Relaxed structures from a DFT study of these cases:
- MoCl5 adsorbed on a full inhibitor layer of butanal (bound by butanal → C4H7O* + ½ H2; 6.1 per nm²) on bare Co(0001)
- the reaction MoCl5 → MoCl4* + Cl* at a full inhibitor layer of butanal (bound by butanal → C4H7O* + ½ H2; 6.1 per nm²) on bare Co(0001)
- the reaction [C4H7O]* + MoCl5 → Cl* + [C4H7O]MoCl4* at a full inhibitor layer of butanal (bound by butanal → C4H7O* + ½ H2; 6.1 per nm²) on bare Co(0001)
- MoCl5 adsorbed on a full inhibitor layer of butanal (bound by butanal → C4H7O* + ½ H2; 6.1 per nm²), less one molecule per cell, on bare Co(0001)
- the reaction [C4H7O]* + MoCl5 → Cl* + [C4H7O]MoCl4* at a full inhibitor layer of butanal (bound by butanal → C4H7O* + ½ H2; 6.1 per nm²), less one molecule per cell, on bare Co(0001)
- the reaction MoCl5 → MoCl5* (between the inhibitors) at a full inhibitor layer of butanal (bound by butanal → C4H7O* + ½ H2; 6.1 per nm²), less one molecule per cell, on bare Co(0001)
- the reaction MoCl5 → MoCl4* + Cl* at a full inhibitor layer of butanal (bound by butanal → C4H7O* + ½ H2; 6.1 per nm²), less one molecule per cell, on bare Co(0001)

They can include metastable forms and reference structures, such as a clean host or a free molecule. Learned potentials proposed many of the starting structures, and made any amorphous part.

A slab (C32Cl5Co112H56MoO8, net moment 199.7 μB), relaxed in r2SCAN+rVV10 with the first 56 atoms held:
214
Lattice="13.0347 0 0 -6.5174 11.2884 0 0 0 27.5" pbc="T T F"
Co 3.724 0.537 6
Co 10.242 0.537 6
Co -0.466 1.344 6
Co 6.052 1.344 6
Co 1.862 2.15 6
Co 8.38 2.15 6
Co 4.19 2.957 6
Co 10.707 2.957 6
Co 0 3.763 6
Co 6.517 3.763 6
Co 2.328 4.569 6
Co 8.845 4.569 6
Co -1.862 5.375 6
Co 4.655 5.375 6
Co 0.465 6.182 6
Co 6.983 6.182 6
Co -3.724 6.988 6
Co 2.793 6.988 6
Co -1.397 7.794 6
Co 5.121 7.794 6
Co 0.931 8.601 6
Co 7.448 8.601 6
Co -3.259 9.407 6
Co 3.259 9.407 6
Co -0.931 10.213 6
Co 5.586 10.213 6
Co -5.121 11.02 6
Co 1.397 11.02 6
Co 5.121 0.269 8.001
Co 11.638 0.269 8.001
Co 0.931 1.075 8.001
Co 7.448 1.075 8.001
Co 3.259 1.881 8.001
Co 9.776 1.881 8.001
Co -0.931 2.688 8.001
Co 5.586 2.688 8.001
Co 1.397 3.494 8.001
Co 7.914 3.494 8.001
Co 3.724 4.3 8.001
Co 10.242 4.3 8.001
Co -0.465 5.107 8.001
Co 6.052 5.107 8.001
Co 1.862 5.913 8.001
Co 8.38 5.913 8.001
Co -2.328 6.719 8.001
Co 4.19 6.719 8.001
Co 0 7.526 8.001
Co 6.517 7.526 8.001
Co -4.19 8.332 8.001
Co 2.328 8.332 8.001
Co -1.862 9.138 8.001
Co 4.655 9.138 8.001
Co 0.466 9.945 8.001
Co 6.983 9.945 8.001
Co -3.724 10.751 8.001
Co 2.793 10.751 8.001
Co 10.229 0.53 10.02
Co 1.881 2.143 10.038
Co 10.724 2.953 10.039
Co 2.339 4.562 10.034
Co 4.657 5.388 10.021
Co 6.99 6.189 10.035
Co -3.253 9.399 10.035
Co -0.905 10.209 10.032
Co 5.577 10.195 9.976
Co -5.116 11.03 10.038
Co 3.722 0.531 10.053
Co -0.449 1.348 10.052
Co 6.046 1.366 10.059
Co 8.371 2.179 10.063
Co 4.217 2.969 10.113
Co 0.001 3.762 10.079
Co 6.518 3.773 10.142
Co 8.833 4.567 10.093
Co -1.851 5.359 10.053
Co 0.454 6.181 10.063
Co -3.715 6.986 10.057
Co 2.821 7.001 10.066
Co -1.384 7.778 10.056
Co 5.144 7.798 10.099
Co 0.943 8.587 10.071
Co 7.454 8.59 10.082
Co 3.259 9.422 10.109
Co 1.406 11.024 10.081
Co 5.138 0.221 11.921
Co 11.628 0.243 11.91
Co 9.8 1.844 11.919
Co 1.859 5.921 11.898
Co -1.847 9.117 11.943
Co 6.956 10.011 11.941
Co 0.945 1.089 11.995
Co 7.447 1.079 11.986
Co 3.284 1.838 11.998
Co 1.429 3.496 11.95
Co 10.286 4.243 11.998
Co 3.714 4.358 12.02
Co 6.021 5.187 12.007
Co 8.389 5.923 12.002
Co -2.33 6.709 11.962
Co -4.173 8.323 12.022
Co 2.344 8.316 12.033
Co 4.694 9.153 12.045
Co 0.463 9.875 12.03
Co -3.731 10.729 11.971
Co -0.912 2.641 12.06
Co -0.457 5.066 12.054
Co 4.231 6.737 12.099
Co -0.019 7.498 12.076
Co 6.551 7.518 12.125
Co 2.82 10.763 12.132
Co 5.616 2.597 12.236
Co 7.939 3.42 12.194
C -5.128 9.506 13.488
C 8.08 0.398 13.623
C 3.387 3.385 13.603
C 9.254 5.338 13.586
O 9.238 4.041 13.723
O 7.681 8.233 13.728
C 4.056 8.532 13.681
O 1.503 10.374 13.697
C -0.386 2.131 13.796
O 4.142 2.34 13.765
C 6.217 4.641 13.765
C -0.048 6.826 13.83
O 3.227 7.539 13.785
O 6.62 3.432 13.868
O 0.634 1.42 13.961
O -0.223 5.594 14.015
H -4.05 11.24 14.114
H -2.622 9.121 14.437
H 1.543 3.993 14.489
H -2.741 6.953 14.491
C -4.411 10.29 14.548
H 8.544 2.131 14.813
H 10.894 2.862 14.761
C 2.589 3.843 14.796
C -3.417 6.145 14.802
H 0.732 8.576 14.764
H 5.279 9.896 14.771
C 8.362 1.065 14.939
C 4.393 9.281 14.945
C -1.12 2.582 15.023
H 2.927 4.87 15.008
C 5.984 5.401 15.039
H 4.926 5.695 15.046
H 6.523 6.353 14.954
C 0.136 7.705 15.04
H 3.546 9.979 15.041
H 8.705 6.689 15.077
C -3.245 9.58 15.221
H 4.545 0.026 15.333
H -0.623 3.52 15.309
H -0.863 8.101 15.274
H -5.15 10.612 15.297
H 9.269 0.608 15.36
H 6.315 1.36 15.51
H 2.254 1.988 15.818
H -1.858 5.037 15.755
H 11.52 0.641 15.852
C 7.187 0.825 15.899
H -3.606 8.778 15.864
H 0.423 11.049 15.885
C 2.678 2.97 16.043
C -2.858 5.392 16.001
H 1.688 6.569 15.982
C -2.425 10.583 16.007
C 11.949 1.592 16.185
H 9.572 4.502 16.19
H 5.452 7.929 16.24
C 4.506 8.477 16.238
H 3.727 2.796 16.297
H 5.816 3.699 16.337
H 7.42 4.378 16.253
C 6.361 4.646 16.308
C 0.723 7.003 16.261
H 3.703 7.736 16.278
H -0.053 1.38 16.474
H 0.082 6.17 16.558
H -1.639 10.105 16.594
H -3.057 11.136 16.704
H 0.905 3.807 16.978
H 10.144 2.369 17.101
H -2.21 7.169 17.084
H 1.509 8.834 17.112
C 1.952 3.607 17.22
C -2.812 6.271 17.242
C 7.485 1.259 17.325
C 11.172 2.126 17.378
H 7.737 2.32 17.38
C 0.893 7.981 17.413
H 2.411 4.561 17.496
H -3.807 6.608 17.538
C 4.442 9.393 17.454
H 3.494 9.939 17.481
H 5.254 10.122 17.451
C 6.087 5.452 17.569
H 5.028 5.711 17.65
H 6.659 6.383 17.584
H 8.325 0.698 17.742
H -1.399 3.034 17.772
H -0.069 8.37 17.754
H 6.618 1.086 17.966
Cl -5.139 9.214 18.021
H 1.971 2.954 18.092
H -2.378 5.738 18.089
H 11.147 1.396 18.186
H 1.377 7.508 18.27
H 4.526 8.823 18.381
H 6.358 4.883 18.46
Cl 3.82 0.957 19.244
Cl 0.595 0.712 19.436
Cl -2.259 9.034 19.514
Mo -4.105 10.499 19.61
Cl -4.556 10.005 21.731

A slab (C32Cl5Co112H56MoO8, net moment 200.4 μB), relaxed in r2SCAN+rVV10 with the first 56 atoms held:
214
Lattice="13.0347 0 0 -6.5174 11.2884 0 0 0 27.5" pbc="T T F"
Co 3.724 0.537 6
Co 10.242 0.537 6
Co -0.466 1.344 6
Co 6.052 1.344 6
Co 1.862 2.15 6
Co 8.38 2.15 6
Co 4.19 2.957 6
Co 10.707 2.957 6
Co 0 3.763 6
Co 6.517 3.763 6
Co 2.328 4.569 6
Co 8.845 4.569 6
Co -1.862 5.375 6
Co 4.655 5.375 6
Co 0.465 6.182 6
Co 6.983 6.182 6
Co -3.724 6.988 6
Co 2.793 6.988 6
Co -1.397 7.794 6
Co 5.121 7.794 6
Co 0.931 8.601 6
Co 7.448 8.601 6
Co -3.259 9.407 6
Co 3.259 9.407 6
Co -0.931 10.213 6
Co 5.586 10.213 6
Co -5.121 11.02 6
Co 1.397 11.02 6
Co 5.121 0.269 8.001
Co 11.638 0.269 8.001
Co 0.931 1.075 8.001
Co 7.448 1.075 8.001
Co 3.259 1.881 8.001
Co 9.776 1.881 8.001
Co -0.931 2.688 8.001
Co 5.586 2.688 8.001
Co 1.397 3.494 8.001
Co 7.914 3.494 8.001
Co 3.724 4.3 8.001
Co 10.242 4.3 8.001
Co -0.465 5.107 8.001
Co 6.052 5.107 8.001
Co 1.862 5.913 8.001
Co 8.38 5.913 8.001
Co -2.328 6.719 8.001
Co 4.19 6.719 8.001
Co 0 7.526 8.001
Co 6.517 7.526 8.001
Co -4.19 8.332 8.001
Co 2.328 8.332 8.001
Co -1.862 9.138 8.001
Co 4.655 9.138 8.001
Co 0.466 9.945 8.001
Co 6.983 9.945 8.001
Co -3.724 10.751 8.001
Co 2.793 10.751 8.001
Co 3.732 0.544 10.011
Co 10.252 0.534 10.044
Co 6.061 1.361 10.021
Co 1.865 2.147 10.046
Co 10.702 2.968 10.048
Co 0.001 3.775 10.04
Co 6.972 6.16 10.017
Co -0.902 10.207 10.025
Co 5.599 10.204 10.044
Co -0.451 1.357 10.094
Co 8.384 2.181 10.061
Co 4.206 2.978 10.067
Co 6.518 3.777 10.106
Co 2.336 4.562 10.066
Co 8.84 4.585 10.087
Co -1.864 5.367 10.059
Co 4.644 5.377 10.07
Co 0.447 6.188 10.063
Co -3.723 7.004 10.056
Co 2.805 6.995 10.071
Co -1.383 7.786 10.055
Co 5.112 7.796 10.061
Co 0.943 8.595 10.074
Co 7.47 8.602 10.066
Co -3.247 9.402 10.056
Co 3.263 9.43 10.111
Co -5.111 11.037 10.083
Co 1.413 11.027 10.084
Co 5.14 0.257 11.902
Co 9.79 1.851 11.937
Co 1.832 5.909 11.925
Co 6.52 7.476 11.913
Co 11.638 0.202 12.028
Co 7.445 1.095 11.979
Co 3.307 1.831 11.963
Co 5.6 2.65 12.024
Co -0.962 2.696 12.012
Co 1.361 3.497 11.994
Co -0.488 5.07 12.034
Co 8.347 5.983 11.997
Co -2.351 6.735 11.964
Co 2.329 8.307 12.03
Co -1.824 9.141 11.954
Co 0.474 9.891 12.04
Co 6.981 9.915 12.006
Co -3.679 10.714 11.996
Co 0.95 1.024 12.1
Co 7.934 3.47 12.09
Co 3.682 4.27 12.101
Co 10.254 4.286 12.053
Co 6.028 5.101 12.083
Co 4.23 6.695 12.099
Co -0.023 7.506 12.074
Co -4.17 8.356 12.099
Co 4.66 9.096 12.056
Co 2.817 10.752 12.122
O 2.208 2.337 13.561
C 2.647 3.594 13.584
C 9.117 5.423 13.607
C -4.348 10.116 13.627
C 7.962 0.439 13.651
O -0.262 0.688 13.732
C -0.835 1.846 13.667
O 9.043 4.118 13.72
C 4 8.437 13.68
C 5.883 4.377 13.812
C -0.058 6.828 13.833
O 3.153 7.453 13.756
O -5.202 9.162 13.783
O 1.49 10.432 13.75
O 5.812 3.127 13.965
O -0.257 5.594 13.991
H -1.935 9.715 14.421
H -2.946 7.07 14.538
H 3.049 0.518 14.553
H 8.552 2.186 14.717
C -3.542 6.198 14.844
H 6.458 6.158 14.842
H 0.755 8.529 14.833
C -3.753 10.791 14.828
C 8.056 1.234 14.918
H -0.89 3.527 14.91
C 2.51 4.232 14.932
H 2.929 5.241 14.904
H 5.342 9.618 14.854
C -1.205 2.48 14.972
H 10.733 2.537 15.014
C 4.372 9.125 14.967
H 3.632 9.933 15.038
H 7.015 1.524 15.123
H 1.429 4.357 15.095
C 5.966 5.208 15.07
C 0.124 7.67 15.07
H 8.555 6.647 15.207
H 4.931 5.47 15.327
H -0.871 8.091 15.267
C -2.496 10.053 15.309
H 5.188 0.554 15.563
H -1.859 5.139 15.618
H -4.501 10.844 15.626
H 4.152 3.216 15.89
H 7.653 4.226 15.948
H -2.792 9.159 15.866
H 9.731 0.462 16.03
C -2.85 5.43 15.966
C 8.645 0.542 16.141
H 0.463 1.734 16.102
H 2.61 2.419 16.09
C 3.091 3.399 16.077
H 1.615 6.526 16.102
C -1.601 10.955 16.143
C -0.623 1.802 16.206
C 6.628 4.473 16.235
H 9.646 4.501 16.169
H 3.432 7.639 16.218
C 4.316 8.282 16.243
H 1.742 10.809 16.204
H 12.061 0.767 16.267
C 0.625 6.933 16.309
H 5.189 7.627 16.279
H 6.125 3.516 16.388
H -0.682 10.437 16.43
H -0.022 6.078 16.521
H -2.11 11.284 17.05
H -2.248 7.212 17.059
Cl 7.654 8.855 17.062
C -2.74 6.253 17.242
H 1.322 8.723 17.312
C 8.311 1.302 17.418
H 8.64 2.342 17.359
H -0.612 3.59 17.433
C 2.889 4.085 17.42
H 3.332 5.086 17.429
H 7.087 6.257 17.394
C -0.977 2.559 17.477
C 6.614 5.283 17.519
C 0.687 7.858 17.516
C 4.287 9.158 17.49
H 5.094 9.894 17.477
H 7.232 1.308 17.595
H 10.977 2.6 17.63
H 1.826 4.192 17.646
H 3.344 9.701 17.569
H -3.716 6.467 17.674
H -0.303 8.23 17.789
H 5.594 5.459 17.868
H -2.156 5.725 17.999
Cl 2.018 0.515 18.203
H 3.339 3.505 18.226
H 8.793 0.85 18.287
H -0.525 2.081 18.347
H 7.148 4.764 18.318
H 1.099 7.344 18.386
H 4.408 8.559 18.394
Mo -4.78 9.605 19.128
Cl -2.575 9.553 19.613
Cl 7.945 7.457 20.014
Cl 6.697 10.449 20.516

A slab (C32Co112H56O8, net moment 198.7 μB), relaxed in r2SCAN+rVV10 with the first 56 atoms held:
208
Lattice="13.0347 0 0 -6.5174 11.2884 0 0 0 25" pbc="T T F"
Co 3.724 0.537 6
Co 10.242 0.537 6
Co -0.466 1.344 6
Co 6.052 1.344 6
Co 1.862 2.15 6
Co 8.38 2.15 6
Co 4.19 2.957 6
Co 10.707 2.957 6
Co 0 3.763 6
Co 6.517 3.763 6
Co 2.328 4.569 6
Co 8.845 4.569 6
Co -1.862 5.375 6
Co 4.655 5.375 6
Co 0.465 6.182 6
Co 6.983 6.182 6
Co -3.724 6.988 6
Co 2.793 6.988 6
Co -1.397 7.794 6
Co 5.121 7.794 6
Co 0.931 8.601 6
Co 7.448 8.601 6
Co -3.259 9.407 6
Co 3.259 9.407 6
Co -0.931 10.213 6
Co 5.586 10.213 6
Co -5.121 11.02 6
Co 1.397 11.02 6
Co 5.121 0.269 8.001
Co 11.638 0.269 8.001
Co 0.931 1.075 8.001
Co 7.448 1.075 8.001
Co 3.259 1.881 8.001
Co 9.776 1.881 8.001
Co -0.931 2.688 8.001
Co 5.586 2.688 8.001
Co 1.397 3.494 8.001
Co 7.914 3.494 8.001
Co 3.724 4.3 8.001
Co 10.242 4.3 8.001
Co -0.465 5.107 8.001
Co 6.052 5.107 8.001
Co 1.862 5.913 8.001
Co 8.38 5.913 8.001
Co -2.328 6.719 8.001
Co 4.19 6.719 8.001
Co 0 7.526 8.001
Co 6.517 7.526 8.001
Co -4.19 8.332 8.001
Co 2.328 8.332 8.001
Co -1.862 9.138 8.001
Co 4.655 9.138 8.001
Co 0.466 9.945 8.001
Co 6.983 9.945 8.001
Co -3.724 10.751 8.001
Co 2.793 10.751 8.001
Co 3.728 0.54 10.026
Co 10.254 0.536 10.041
Co 6.057 1.358 10.026
Co 10.706 2.971 10.045
Co 0.005 3.779 10.047
Co 6.973 6.157 10.01
Co -3.722 7.005 10.049
Co -0.9 10.209 10.027
Co 5.601 10.209 10.037
Co -0.445 1.362 10.097
Co 1.868 2.147 10.058
Co 8.384 2.182 10.057
Co 4.207 2.971 10.072
Co 6.52 3.769 10.107
Co 2.335 4.561 10.065
Co 8.842 4.58 10.092
Co -1.86 5.365 10.063
Co 4.643 5.373 10.059
Co 0.446 6.19 10.061
Co 2.806 6.996 10.066
Co -1.385 7.786 10.051
Co 5.113 7.794 10.05
Co 0.945 8.598 10.072
Co 7.47 8.607 10.061
Co -3.248 9.409 10.059
Co 3.259 9.433 10.103
Co -5.105 11.041 10.1
Co 1.414 11.031 10.085
Co 5.138 0.253 11.915
Co 9.79 1.858 11.931
Co 1.832 5.912 11.915
Co 6.517 7.481 11.904
Co -1.82 9.141 11.947
Co 11.641 0.207 12.01
Co 7.442 1.106 11.976
Co 3.306 1.822 11.986
Co 5.595 2.648 12.04
Co -0.967 2.706 12.012
Co 1.363 3.499 12.007
Co 8.355 5.984 11.984
Co -2.348 6.735 11.961
Co 2.346 8.306 12.03
Co 4.666 9.097 12.022
Co 0.478 9.897 12.041
Co 6.98 9.915 12.006
Co -3.678 10.703 12.037
Co 0.939 1.027 12.124
Co 7.939 3.484 12.115
Co 3.685 4.263 12.087
Co 10.256 4.292 12.067
Co -0.484 5.083 12.053
Co 6.036 5.1 12.056
Co 4.23 6.686 12.084
Co -0.013 7.518 12.063
Co -4.173 8.351 12.082
Co 2.811 10.759 12.116
C 7.93 0.458 13.647
O 2.21 2.341 13.604
C 2.673 3.59 13.576
C 9.2 5.462 13.579
C 3.993 8.488 13.64
C -0.812 1.914 13.681
C -4.392 10.114 13.659
O -0.345 0.709 13.769
O 9.093 4.166 13.772
C 5.96 4.402 13.787
C 0.023 6.878 13.824
O 3.216 7.448 13.77
O -5.227 9.121 13.766
O 1.479 10.453 13.765
O 5.856 3.162 13.996
O -0.21 5.655 14.031
H -2.687 7.062 14.392
H -1.885 10.236 14.575
H 8.375 2.258 14.696
H 6.69 6.163 14.713
H 0.939 8.574 14.735
H 4.943 10.089 14.692
H 2.675 0.527 14.816
H 3.094 5.243 14.845
C -3.399 6.305 14.76
C 8.019 1.251 14.921
H -0.678 3.632 14.87
C 2.613 4.265 14.915
C 4.311 9.226 14.914
C -1.074 2.618 14.981
C 6.101 5.289 15.001
H 8.756 6.904 15.04
C 0.294 7.748 15.031
C -3.941 10.738 14.957
H 10.875 2.76 15.064
H 1.551 4.463 15.115
H 6.973 1.388 15.235
H 5.096 5.68 15.207
H -0.673 8.216 15.269
H 3.341 9.603 15.262
C -2.593 10.168 15.412
H -2.714 9.104 15.638
H 9.859 0.491 15.73
H -1.886 5.114 15.689
H 5.902 7.988 15.651
H -4.712 10.548 15.714
H 4.206 3.102 15.768
H 0.548 1.678 16.019
H 7.638 4.155 15.958
C -2.826 5.585 15.974
H 1.827 6.601 15.98
C 4.948 8.379 16.012
C 8.824 0.633 16.056
C 3.204 3.432 16.053
C -0.493 1.944 16.219
H 2.606 2.526 16.18
C 6.681 4.603 16.232
H 4.304 7.521 16.231
H 9.535 4.781 16.279
C 0.861 7.03 16.251
H 1.912 10.928 16.289
H 4.63 0.677 16.38
H 12.02 1.002 16.412
H 6.038 3.774 16.536
H 0.213 6.196 16.533
C -2.032 10.908 16.617
H -1.871 7.313 16.881
H -1.065 10.496 16.915
H 9.186 2.508 17.08
H 7.449 6.445 17.082
C -2.588 6.533 17.143
H 5.855 10.034 17.073
H 3.823 5.137 17.242
H 1.726 8.795 17.161
C 8.786 1.513 17.297
H -0.051 3.797 17.251
C 5.178 9.199 17.274
C -0.579 2.856 17.436
C 3.247 4.214 17.357
C 6.86 5.577 17.388
C 1.048 7.979 17.426
H -3.51 7.028 17.457
H -2.706 10.847 17.475
H 7.76 1.644 17.652
H -1.615 3.106 17.674
H 2.244 4.498 17.683
H 5.898 5.95 17.746
H 0.1 8.426 17.738
H 4.24 9.614 17.654
H -2.187 5.997 18.007
H 9.376 1.087 18.111
H 5.622 8.592 18.065
H 3.709 3.632 18.158
H 7.372 5.106 18.231
H -0.134 2.391 18.318
H 1.473 7.463 18.29

A slab (C32Cl5Co112H56MoO8, net moment 201.3 μB), relaxed in r2SCAN+rVV10 with the first 56 atoms held:
214
Lattice="13.0347 0 0 -6.5174 11.2884 0 0 0 27.5" pbc="T T F"
Co 3.724 0.537 6
Co 10.242 0.537 6
Co -0.466 1.344 6
Co 6.052 1.344 6
Co 1.862 2.15 6
Co 8.38 2.15 6
Co 4.19 2.957 6
Co 10.707 2.957 6
Co 0 3.763 6
Co 6.517 3.763 6
Co 2.328 4.569 6
Co 8.845 4.569 6
Co -1.862 5.375 6
Co 4.655 5.375 6
Co 0.465 6.182 6
Co 6.983 6.182 6
Co -3.724 6.988 6
Co 2.793 6.988 6
Co -1.397 7.794 6
Co 5.121 7.794 6
Co 0.931 8.601 6
Co 7.448 8.601 6
Co -3.259 9.407 6
Co 3.259 9.407 6
Co -0.931 10.213 6
Co 5.586 10.213 6
Co -5.121 11.02 6
Co 1.397 11.02 6
Co 5.121 0.269 8.001
Co 11.638 0.269 8.001
Co 0.931 1.075 8.001
Co 7.448 1.075 8.001
Co 3.259 1.881 8.001
Co 9.776 1.881 8.001
Co -0.931 2.688 8.001
Co 5.586 2.688 8.001
Co 1.397 3.494 8.001
Co 7.914 3.494 8.001
Co 3.724 4.3 8.001
Co 10.242 4.3 8.001
Co -0.465 5.107 8.001
Co 6.052 5.107 8.001
Co 1.862 5.913 8.001
Co 8.38 5.913 8.001
Co -2.328 6.719 8.001
Co 4.19 6.719 8.001
Co 0 7.526 8.001
Co 6.517 7.526 8.001
Co -4.19 8.332 8.001
Co 2.328 8.332 8.001
Co -1.862 9.138 8.001
Co 4.655 9.138 8.001
Co 0.466 9.945 8.001
Co 6.983 9.945 8.001
Co -3.724 10.751 8.001
Co 2.793 10.751 8.001
Co 10.249 0.521 10.038
Co 6.062 1.34 10.011
Co 8.392 2.179 10.043
Co 10.733 2.967 10.044
Co 4.638 5.372 10.035
Co 2.804 6.988 10.016
Co 0.938 8.592 10.045
Co -3.261 9.396 10.045
Co 3.258 9.412 10.037
Co -0.914 10.191 10.032
Co 5.597 10.227 9.989
Co 1.409 11.006 10.05
Co 3.723 0.536 10.067
Co -0.458 1.353 10.076
Co 1.891 2.162 10.069
Co 4.201 2.966 10.108
Co 0.003 3.763 10.051
Co 6.534 3.779 10.078
Co 2.359 4.583 10.087
Co 8.849 4.579 10.054
Co -1.858 5.402 10.092
Co 0.479 6.165 10.063
Co 6.981 6.211 10.074
Co -3.708 7.002 10.11
Co -1.387 7.766 10.076
Co 5.14 7.813 10.09
Co 7.432 8.613 10.111
Co -5.103 11.031 10.064
Co 5.168 0.232 11.906
Co 7.5 1.066 11.947
Co 9.793 1.867 11.91
Co 2.367 8.343 11.931
Co -1.863 9.083 11.946
Co 11.644 0.253 11.995
Co 0.948 1.073 11.979
Co 5.654 2.613 11.992
Co 1.354 3.541 11.978
Co 10.3 4.243 12.008
Co -0.461 5.074 12.009
Co 5.991 5.11 11.986
Co 8.343 5.902 12.001
Co 1.879 5.955 12.038
Co 4.17 6.671 11.983
Co 0.062 7.541 12
Co -4.238 8.321 12.044
Co 4.629 9.227 11.987
Co 0.488 9.939 11.991
Co 6.956 9.991 12.012
Co -3.714 10.677 12.019
Co 3.354 1.842 12.123
Co -0.953 2.648 12.076
Co 7.915 3.452 12.096
Co 2.792 10.803 12.08
Co 3.692 4.232 12.171
Co -2.397 6.657 12.218
Co 6.483 7.457 12.189
C 8.176 0.217 13.606
O 1.93 2.445 13.558
O 9.124 4.63 13.602
C 3.049 3.161 13.677
O 6.555 3.197 13.742
C 6.277 4.456 13.7
C 9.655 5.842 13.68
O 4.976 7.31 13.743
C 4.438 8.476 13.667
C 7.47 9.42 13.723
C -1.079 1.917 13.83
C 1.185 5.839 13.779
O 7.623 8.143 13.793
Cl 4.104 0.151 13.931
O 11.693 0.693 13.947
O 0.094 5.232 13.926
Cl -1.044 8.111 13.987
O 0.811 10.55 14.002
H 9.333 1.909 14.236
C 8.605 1.204 14.669
H 2.973 9.48 14.82
H 7.718 1.807 14.896
H 2.941 6.197 14.885
H 6.753 6.153 14.863
C 4.001 9.123 14.946
H -0.151 3.463 14.951
C 6.271 5.184 15.011
C 1.865 6.34 15.016
H 1.708 7.427 15.02
H 4.596 10.044 14.989
C -5.5 10.185 15.009
H -4.548 10.728 15.016
H -6.269 10.957 14.954
C -0.901 2.69 15.103
H 4.624 2.941 15.081
C 3.573 3.243 15.093
C -3.409 6.392 15.083
H -3.119 7.437 15.107
H -1.84 3.246 15.213
H 5.228 5.464 15.2
H 3.571 4.297 15.389
H 8.584 6.346 15.411
Mo -0.684 10.196 15.444
H -1.552 5.453 15.628
H 10.131 0.229 15.806
H 2.944 1.357 15.906
C 9.143 0.641 15.983
H 1.744 2.619 16.007
H 7.9 4.21 16.012
C -2.555 5.561 16.045
C 2.807 2.418 16.123
H 10.046 4.559 16.094
H 0.33 1.321 16.196
C 6.848 4.437 16.202
H 1.29 4.63 16.155
H 5.051 7.697 16.177
C 4.15 8.311 16.23
C -0.607 1.855 16.346
H 6.353 3.471 16.317
C 1.32 5.712 16.3
H 3.326 7.616 16.302
H -4.828 8.611 16.302
H 6.475 8.799 16.254
C 7.409 9.352 16.281
H 1.995 11.107 16.316
H 0.284 6.033 16.425
H 11.664 1.09 16.471
Cl 5.964 0.912 16.619
H 9.76 2.578 16.748
Cl -2.532 9.579 16.721
Cl 0.711 8.985 16.854
C 9.206 1.696 17.076
H 8.207 2.016 17.366
C -2.483 6.158 17.442
H 7.153 6.245 17.377
H -1.952 7.11 17.439
H 4.883 9.976 17.425
C 6.694 5.257 17.477
H 3.15 5.767 17.489
C 4.153 9.17 17.487
C -5.562 10.209 17.54
C -0.512 2.695 17.612
C 3.229 2.697 17.557
H 0.292 3.431 17.553
C 2.091 6.022 17.577
H -4.648 10.802 17.566
H 6.627 10.893 17.609
H 4.305 2.586 17.686
H 5.637 5.41 17.715
H 3.174 9.615 17.658
H -1.441 3.236 17.801
H 2.947 3.7 17.87
H -3.48 6.337 17.851
H 2.018 7.072 17.852
H 9.706 1.303 17.964
H -1.96 5.48 18.12
H 2.748 1.99 18.236
H 7.157 4.755 18.328
H 1.679 5.441 18.405
H 4.403 8.564 18.362
H 7.461 9.58 18.432
H -0.314 2.061 18.478
